compound	symmetry	system	method	remark	result
rhombohedral YNaSTe	R3m	constrained to the YInSTe lattice	DFT-PBEsol	-	computed band gap E_g 1.21 eV
HgZn5S3Se3	P3m1	-	DFT-PBEsol	-	formation energy from the elements -0.63 eV/atom
orthorhombic Mg2AsN3	Cmc2_1	-	M08-SO	-	computed band gap E_g 6.58 eV
monoclinic Sr2OBrI	C2/m	-	DFT-PBEsol	-	frequency of the lowest Γ-point optical mode (negative values denote imaginary frequencies) 35.06 cm^-1; mean clamped-ion dielectric constant 3.380; direction-averaged n(0) 1.838
cubic Mn4Rh4BiSb3	P-43m	-	TM	-	near-Fermi-level density of states (DOS, window half-width ≈ 0.4 eV) 0.630 states/eV per atom; spin polarisation of the electronic states near the Fermi level 10.44 %; largest atomic spin magnetic moment 3.653 μ_B
Ca5OSe4	I-4m2	on the lattice of Cd5OSe4	DFT-PBEsol	-	frequency of the lowest Γ-point optical mode (negative values denote imaginary frequencies) -44.17 cm^-1
orthorhombic Re4CoNiSn6	Immm	-	DFT-HSE06	doubtful: the cell and its end members may not have kept one structure	ΔH_mix relative to Re2CoSn3 (Cmmm) and Re2NiSn3 (Cmmm) -17.14 meV atom⁻¹
tetragonal Rb2GaH5	I4mm	-	DFT-PBEsol	-	directionally averaged hole effective mass (harmonic mean) 0.906 mₑ
IrGe	P213	-	DFT-PBEsol	-	frequency of the lowest Γ-point optical mode (negative values denote imaginary frequencies) 91.60 cm^-1
tetragonal LaZnIn2	P4/mmm	-	DFT-r2SCAN	-	V/N 25.3 A^3/atom
BaIr2O6	P-31m	-	DFT-PBEsol	-	elastic constant C33 88.82 GPa; elastic constant C44 29.76 GPa; Poisson's ratio (Voigt–Reuss–Hill average) 0.350; longitudinal sound speed in the polycrystalline material 4.224 km s⁻¹; isotropic aggregate V_S 2.030 km s⁻¹; elastic Debye temperature θ_D 276.7 K
AgCuSb	F-43m	-	DFT-PBEsol	without LO-TO splitting	ω_max(Γ) 183 cm^-1